Calculated properties

Calculations on the reaction O-AlMe(OiPr)* + OH → O-AlMe(OCMe2)* + H2O (hydrogen abstraction by a radical; following O-H* + AlMe2(OiPr) → O-AlMe(OiPr)* + CH4; the grafted Al is bonded to one O and one OH of the surface) on α-cristobalite SiO2(101) with 4.9 single silanols per nm² (1.63 nm² cell) with r2SCAN+rVV10 (remark: not checked against measurements; no saddle was found) yield an E_act, referenced to the start of the path of 0.00 eV and a largest energy rise from any state to any later state along the reaction coordinate, including product desorption of 0.67 eV.

Calculations on the etch step (*Si)2(*SiH)Si(OCH3) + HCl(g) → (*Si)2SiCl(OCH3) + *SiH2 (HCl breaking the Si-Si dimer bond) on Si(100)(2×1) with two H atoms per dimer (one on each Si) (1.18 nm² cell) with rev-vdW-DF2//r2SCAN+rVV10 (remark: r2SCAN+rVV10 missed its lab check on barriers) yield a reaction barrier measured from the adsorbed initial state of 1.21 eV, a transition-state energy relative to the separated reactants of 0.84 eV and a reverse barrier of 1.78 eV.

With r2SCAN+rVV10, we obtain for the reaction Ge-H* + SiCl4 → Ge-Cl* + SiHCl3 (ligand's swap with surface hydrogen) on Ge(100)-(2×1), with one H on each dimer atom (1.28 nm² cell) (remark: not checked against measurements) an activation energy with respect to the adsorbed reactant of 1.50 eV, a transition-state energy relative to the separated reactants of 1.16 eV, a reverse reaction barrier relative to the adsorbed product state of 1.38 eV and an overall barrier height, largest energy difference between any state and a later, higher one, counting desorption of 1.50 eV.

Calculations on the reaction Sb(CH3)3(g) → Sb(CH3)2* + CH3* (dissociative adsorption; Sb(CH3)2 goes to the As atom and CH3 to the Ga atom) at two bonded surface atoms (bare Ga and bare As) on clean GaAs(110) (1.35 nm² cell) with rev-vdW-DF2//r2SCAN+rVV10 (remark: r2SCAN+rVV10 missed its lab check on barriers; a higher saddle may lie on the way) yield an activation energy with respect to the adsorbed reactant of 1.72 eV, a transition-state energy relative to the separated reactants of 0.81 eV and a reverse barrier of 1.96 eV.

Calculations on the etch step (*Cl)2(*O)2(*OH)3YCl → the surface without it + YCl3(g) (YCl3 leaving; once the site has reacted with 3 HCl) on bare bixbyite Y2O3(111) (1.94 nm² cell) with r2SCAN+rVV10 (remark: not checked against measurements; it's only for a move to another site; the saddle may be that of another motion) yield an activation barrier of 2.29 eV, an activation energy of the reverse reaction starting from the adsorbed products of 0.59 eV and an overall activation barrier including desorption (largest uphill energy difference from any state to a later one) of 5.58 eV.

With r2SCAN+rVV10, we obtain for the ligand transfer F* + Hhfac → hfac* + HF, which hands hfac to a top Al atom (originally bonded to 5 F) on α-AlF3 (11-20) (1.39 nm² cell) (remark: this method missed its lab check on barriers) a reaction barrier with respect to the adsorbed reactant of 1.34 eV, a transition-state energy relative to the separated reactants of -0.55 eV and an activation energy of the reverse reaction, measured from the adsorbed products of 0.40 eV.

With RPBE//r2SCAN+rVV10, we obtain for the etch step (*N)2(*NH)SiF + HF(g) + HF(g) → (*N)(*NH)SiF2 + *NH + HF(g) (HF breaking the Si-N back bond (to *N), with a second HF as the proton's relay) on β-Si3N4(0001) with 6.0 NH2 and 6.0 NH per nm² (1.50 nm² cell) (remark: r2SCAN+rVV10 missed its lab check on barriers; a barrierless path may exist; a higher saddle may lie on the way; the saddle covers only part of the step) a reaction barrier with respect to the adsorbed reactant of 1.86 eV, a transition-state energy relative to the separated reactants of 0.82 eV and an activation energy of the reverse reaction, measured from the adsorbed products of 0.02 eV.

Calculations on the reaction Si-Si + H2S → Si-SH + H-Si of one molecule with one Si-Si bond in hydrogenated amorphous silicon, with 10% H (modelled as H12Si108) (at one 2.35 Å bond picked for a low transition state, with the attacked Si bonded to 4 Si, and the leaving Si to 4 Si at angles of 99°, 104° and 119° to the bond) with PBE0-D3(BJ) on r2SCAN+rVV10 geometries (remark: barely checked against measurements; a learned potential made the glass; probably about 0.2 eV too low, to judge by coupled cluster on molecules; the highest of 2 saddles) yield a barrier to reaction from the molecule's energetically most favourable state beside the bond of 0.80 eV.

Calculations on the ligand transfer O* + PCl3 → O-PCl2* + Cl*, which hands Cl to a top Ti atom (originally bonded to 5 O) on bare rutile TiO2(110) (1.15 nm² cell) with rev-vdW-DF2//r2SCAN+rVV10 (remark: not checked against measurements; a higher saddle may lie on the way; a lower path may exist; a spin crossing wasn't calculated; its electronic state is in doubt; other bonds change too; sensitive to the slab's thickness; the saddle covers only a later part of the step; the surface has already gained unpaired spins) yield a reaction barrier with respect to the adsorbed reactant of 0.03 eV and a max_(i<j) (Ej − Ei) along the reaction path of 0.03 eV.

Calculations on the reaction OH* + H2S → SH* + H2O (surface group's replacement) on hydroxylated rutile SnO2(110) with 4.7 terminal OH and 4.7 μ-OH per nm² (1.29 nm² cell) with rev-vdW-DF2//r2SCAN+rVV10 (remark: not checked against measurements; sensitive to the slab's thickness) yield an activation energy with respect to the adsorbed reactant of 1.05 eV, a transition-state energy relative to the separated reactants of 0.69 eV and a reverse reaction barrier relative to the adsorbed product state of 1.08 eV.

With RPBE//r2SCAN+rVV10, we obtain for the reaction CH3Cl(g) → CH3* + Cl* (dissociative adsorption; CH3 goes to the C atom and Cl to the Si atom) at two bonded surface atoms (bare Si and bare C) on otherwise H-covered 4H-SiC(11-20) (1.07 nm² cell) (remark: r2SCAN+rVV10 missed its lab check on barriers) a ΔE‡ relative to the adsorbed reactants of 0.73 eV, a transition-state energy relative to the separated reactants of 0.75 eV and a reverse barrier of 3.12 eV.

Calculations on the etch step (*Ge)2(*GeH)Si(OH) + HF(g) + H2O(g) → (*Ge)(*GeH)SiF(OH) + *GeH + H2O(g) (HF breaking the Si-Ge back bond, with H2O as the proton's relay) on Si0.5Ge0.5(100), with OH on each dimer's Si and H on its Ge, on alternate sides of the row (at the Si that starts bonded to O at 1.66, Ge at 2.39, Ge at 2.39 and Ge at 2.46 Å, whose 2.39 Å bond breaks, 1.22 nm² cell) with RPBE//r2SCAN+rVV10 (remark: r2SCAN+rVV10 missed its lab check on barriers; a lower path may exist; one random arrangement of the alloy) yield a reaction barrier measured from the adsorbed initial state of 1.80 eV, a transition-state energy relative to the separated reactants of 1.24 eV and an activation energy of the reverse reaction starting from the adsorbed products of 1.57 eV.